DFT results

We ran r2SCAN+rVV10 on IrO(OH) (space group R3m) and found that its magnetic moment is 0.00 μB per atom.

When Cs2Au3O2Cl (space group R-3m) is calculated with PBE, the magnetic moment is 0.00 μB per atom.

We ran optB88-vdW on orthorhombic GeTe (space group Pnma, #62) and found that its magnetic moment is 0.00 μB per atom.

We ran PBE on tetragonal VHfGe (space group I4/mmm, #139) and found that its magnetic moment is 0.00 μB per atom.

When Ruddlesden–Popper Ti3La2K2O10 is calculated with r2SCAN+rVV10, the magnetic moment is 0.00 μB per atom.

We ran r2SCAN on cubic ReTaBa2O6 (space group Fm-3m, #225) and found that its magnetic moment is 0.20 μB per atom.

When CsIO2F4 (space group P-1) is calculated with r2SCAN+rVV10, the magnetic moment is 0.00 μB per atom.

When orthorhombic LuHO (space group Pnma, #62) is calculated with r2SCAN+rVV10, the magnetic moment is 0.00 μB per atom.

When tetragonal Al4In8Ag3Pt3 (space group P4/mmm, #123) is calculated with r2SCAN, the magnetic moment is 0.00 μB per atom.

We ran r2SCAN+U+rVV10 on high-temperature Ti3Na2Cl8 (remark: the magnetic order is undecided) and found that its magnetic moment is 0.15 μB per atom.

When NaTaCl6 (space group P312) is calculated with r2SCAN+rVV10, the magnetic moment is 0.00 μB per atom.

We ran r2SCAN on orthorhombic CuF4 (space group Fdd2, #43) and found that its magnetic moment is 0.00 μB per atom.

We ran r2SCAN on hexagonal MnScSi (space group P-62m, #189) and found that its magnetic moment is 0.00 μB per atom.

We ran r2SCAN on monoclinic OsLaC2 (space group Cc, #9) and found that its magnetic moment is 0.00 μB per atom.

We ran r2SCAN+U+rVV10 on tetragonal FeSr2O3Cl (space group P4/nmm, #129) and found that its magnetic moment is 0.00 μB per atom.

We ran PBE on tetragonal PbS (space group I4mm, #107) and found that its magnetic moment is 0.00 μB per atom.